Calculated properties

With DFT (r2SCAN), we obtain for Ni3Co2Si10 (No. 71) (biaxially strained by -1.2% in the (001) plane) a largest Si–ligand distance in the first coordination shell of 2.662 angstrom and a strain perpendicular to the (001) plane of 0.856 %.
With DFT (PBEsol), we obtain for Mn5Co6Si (Immm) (+4.5% biaxial strain in the (001) plane) a largest Si–ligand distance in the first coordination shell of 2.524 angstrom and a strain perpendicular to the (001) plane of -3.155 %.
With DFT (r2SCAN), we obtain for Co2Ca2SiN (No. 71) (biaxially strained by -0.5% in the (010) plane) a largest Si–ligand distance in the first coordination shell of 2.249 angstrom and a strain perpendicular to the (010) plane of 0.229 %.
Calculations on Ca3SiO (No. 74) (biaxially strained by -4.5% in the (010) plane) with DFT (r2SCAN) yield a largest Si–ligand distance in the first coordination shell of 3.431 angstrom and a strain perpendicular to the (010) plane of 2.079 %.
With DFT (r2SCAN), we obtain for Ge7Si (No. 8) (+1.5% axial strain in the [100] direction) a largest Si–ligand distance in the first coordination shell of 2.424 angstrom and an average transverse strain of -0.255 %.
Calculations on PdYGeSi (No. 63) (biaxially strained by +1.5% in the (010) plane) with DFT (r2SCAN) yield a largest Si–ligand distance in the first coordination shell of 2.429 angstrom and a strain perpendicular to the (010) plane of -1.751 %.
Calculations on orthorhombic SiS2 (Ibam) (-1.5% biaxial strain in the (010) plane) with HSE06+D3 yield a largest Si–ligand distance in the first coordination shell of 2.120 angstrom and a strain perpendicular to the (010) plane of 1.008 %.
With DFT (PBEsol), we obtain for Ge6Si5C5 (Cm) (at 4 GPa) a largest Si–ligand distance in the first coordination shell of 1.934 angstrom and a relative volume change of -3.498 %.